First-principles data

r²SCAN with HSE06 band edges predicts that TaIr3 in contact with SiGe(110) (remark: this method failed its lab check) has an n-type barrier height of 0.92 eV and a p-type barrier height of 0.12 eV.

r²SCAN+rVV10 with HSE06 band edges predicts that the TiAl3(001)/WSe2(0001) interface (remark: this method failed a lab check: a barrier's change between two metals on one substrate) has an n-type barrier height of 0.53 eV and a p-type barrier height of 0.89 eV.

r²SCAN with HSE06 band edges gives C49-TiSi2 in contact with GaP(110) (remark: this method failed a lab check: a barrier's change between two contacts on one III–V crystal; this method failed a lab check: a barrier's change between two nitrides or other such compounds on Si or Ge) an n-type barrier height of 1.23 eV and a p-type barrier height of 1.00 eV.

r²SCAN with HSE06 band edges gives RhPb in contact with SiGe(110) (remark: this method failed its lab check) an n-type barrier height of 0.68 eV and a p-type barrier height of 0.36 eV.

r²SCAN with hybrid band edges predicts that amorphous Al1O1.09N0.27 on GaN (remark: a learned potential made the glass; this method failed a lab check: barrier for electrons) has an electron barrier height of 2.179 eV.

r²SCAN with hybrid band edges predicts that a-Al0.8Er0.2O1.5 on top of 4H-SiC (remark: a learned potential made the glass; this method failed a lab check: barrier for electrons; 4f levels left out) has an electron barrier height of 1.051 eV.

r²SCAN with HSE06 band edges gives ZrCr2 on CdS(10-10) (remark: this method failed its lab check) an n-type barrier height of 0.29 eV and a p-type barrier height of 1.87 eV.

r²SCAN+rVV10 with HSE06 band edges predicts that the Dy(10-11)/CaTe(100) interface (remark: this method failed a lab check: a barrier's change between two metals on one substrate; 4f levels left out) has an n-type barrier height of 0.12 eV and a p-type barrier height of 1.91 eV.

r²SCAN with HSE06 band edges predicts that YB12 in contact with AlP(001) (remark: this method failed its lab check) has an n-type barrier height of 0.53 eV and a p-type barrier height of 1.72 eV.

r²SCAN+rVV10 with HSE06 band edges gives the Ir(100)/Bi2Ti4O11(100) interface (remark: this method failed a lab check: a barrier's change between two metals on one substrate) an n-type barrier height of 1.07 eV and a p-type barrier height of 2.48 eV.

r²SCAN+rVV10 with HSE06 band edges predicts that Pm-3m VTc(110) on Pnma Sb2S3(101) (remark: this method failed a lab check: a barrier's change between two metals on one substrate) has an n-type barrier height of 1.01 eV and a p-type barrier height of 0.78 eV.

r²SCAN+rVV10 with HSE06 band edges gives the LiPd(0001)/GeAsSe(001) interface (remark: this method failed a lab check: a barrier's change between two metals on one substrate) an n-type barrier height of 0.95 eV and a p-type barrier height of 1.33 eV.

r²SCAN+rVV10 with HSE06 band edges predicts that In(101) on TiO2(001) (brookite structure) has an n-type barrier height of 0.45 eV.

r²SCAN+rVV10 with HSE06 band edges gives the YAg(100)/LiCoO2(10-14) interface (remark: this method failed a lab check: a barrier's change between two metals on one substrate) an n-type barrier height of 1.31 eV and a p-type barrier height of 2.94 eV.

r²SCAN with HSE06 band edges predicts that VAu2 in contact with AlN(000-1) (remark: this method failed its lab check) has an n-type barrier height of 2.83 eV and a p-type barrier height of 2.78 eV.

r²SCAN+rVV10 with HSE06 band edges gives Nb2CS2/single-layer phosphorene (remark: this method failed a lab check: a barrier's change between two contacts, against spectra) an n-type barrier height of 1.303 eV and a p-type barrier height of 0.214 eV.

r²SCAN with HSE06 band edges gives LaGa2 in contact with O-terminated diamond(111) (remark: this method failed its lab check) an n-type barrier height of 4.29 eV and a p-type barrier height of 1.00 eV.

r²SCAN+rVV10 with HSE06 band edges predicts that the Zr(0001)/AuBr(001) interface (remark: this method failed a lab check: a barrier's change between two metals on one substrate) has an n-type barrier height of 2.09 eV and a p-type barrier height of 0.41 eV.

r²SCAN+rVV10 with HSE06 band edges gives the B13C2(0001)/MgMoN2(0001) interface (remark: this method failed a lab check: a barrier's change between two metals on one substrate) an n-type barrier height of 0.88 eV and a p-type barrier height of 0.40 eV.

r²SCAN+rVV10 with HSE06 band edges predicts that the monoclinic MoO2(10-1)/ZnTe(110) interface (remark: this method failed a lab check: a barrier's change between two metals on one substrate) has an n-type barrier height of 1.63 eV and a p-type barrier height of 0.40 eV.

r²SCAN+rVV10 with HSE06 band edges gives Im-3m Ta(110) on P63mc BeO(11-20) (remark: this method failed a lab check: a barrier's change between two metals on one substrate) an n-type barrier height of 4.53 eV and a p-type barrier height of 5.06 eV.

HSE06 gives TiSi(101)/Si(001) junction with Pd replacing Ti at the interface (1.69·10¹⁴ at./cm²) (remark: another sort of site lies lower; a lone dopant may differ; an idealized interface; the same calculation in r2SCAN failed its lab check) an n-type Schottky barrier height of 0.60 eV and a hole Schottky barrier height of 0.56 eV.

r²SCAN with HSE06 band edges gives ScGa2 in contact with 3C-SiC(110) (remark: this method failed its lab check) an n-type barrier height of 0.66 eV and a p-type barrier height of 1.57 eV.

r²SCAN with HSE06 band edges predicts that Ba in contact with CdZnTe2(110) (remark: this method failed a lab check: a barrier's change between two contacts on one III–V crystal; this method failed a lab check: a barrier's change between two nitrides or other such compounds on Si or Ge) has an n-type barrier height of 0.42 eV and a p-type barrier height of 1.06 eV.